Computed values

At the r2SCAN+rVV10 level, a surface Cu atom (bonded to 8 Cu, and to C of the adsorbate; 0.1 Å above the adsorbate-free surface's top heavy atom; one of 2 alike) beside intact adsorbed aniline on clean Cu(100) surface (surface concentration Γ = 0.99 nm⁻²) shows a d_min(Cu–Cu) of 2.51 Å, a max. Cu-Cu bond distance of 2.57 Å and a r(Cu_surf–C_ads) of 2.44 Å.